Calculated properties

cubic Cu7Pb [Fm-3m]
functional: vdW-DF2
average DOS within approximately ±0.2 eV of the Fermi level: 0.287 states/eV per atom
Hill shear modulus: 24.00 GPa
E_Hill: 66.24 GPa
C11: 106.8 GPa
C12: 84.61 GPa
C44: 39.93 GPa

scheelite-type LuVO4, ε_[110] = +1%, uniaxial
functional: r2SCAN
lattice parameter c: 10.98 Å
density: 7.026 g cm⁻³
mean NN distance: 1.825 Å
distance from lutetium to the closest atom in its first coordination shell: 2.306 Å
distance from lutetium to the furthest atom in its first coordination sphere: 2.344 Å
average transverse strain: -0.346 %
observed: unstrained LuVO4 (zircon type, I41/amd): density = 6.23 g/cm³

monoclinic Sc4PSeS2 [P2/m], +2% equibiaxial strain in (100)
functional: r2SCAN
cell parameter a: 6.399 Å
lattice constant b: 3.816 Å
lattice parameter c: 6.684 Å
density: 3.831 g cm⁻³
mean NN distance: 2.635 Å
distance from selenium to the closest atom in its first coordination shell: 2.758 Å

orthorhombic LaZn4Ga2 [Cmmm], under an applied pressure of 5 GPa
functional: MS1
average DOS within approximately ±0.2 eV of the Fermi level: 0.288 states/eV per atom

Sc2In2Sb3F3 [C2]
functional: r2SCAN
density: 4.807 g cm⁻³
mean NN distance: 2.419 Å
cell parameter a: 12.08 Å
lattice constant b: 6.362 Å
lattice parameter c: 7.581 Å
β angle of the conventional unit cell: 118.4 °

hexagonal YIrAl [P-62m]
functional: r2SCAN
bulk elastic modulus: 127 GPa

monoclinic Hg2Zn2Se3Te [C2]
functional: Stillinger-Weber (force field)
mean atomic volume: 27 A^3/atom

orthorhombic LaFeIrSi2 [F222], I-4m2-ordered
functional: r2SCAN
mean atomic volume: 17 A^3/atom

orthorhombic Hf3Nb3Pt2 [Pmm2]
functional: rev-vdW-DF2
average DOS within approximately ±0.2 eV of the Fermi level: 0.663 states/eV per atom

tetragonal Zn2GeO4 [I-42d]
functional: HSE06
calculated smallest valence-to-conduction band gap at the same k-point: 3.852 eV
observed: Zn2GeO4 (willemite, R-3): band gap = 4.6 eV

monoclinic HfSe3 [P21/m]
functional: LDA
remark: doubtful: the result may owe much to the strain of another method's geometry
calculated E_g: 0.3 eV
observed: optical gap = 1.02 eV (ZrSe3 type, diffuse reflectance spectroscopy)

triclinic Cu2AlGaSSe3 [P1]
functional: evGW0@r2SCAN
calculated smallest valence-to-conduction band gap at the same k-point: 1.569 eV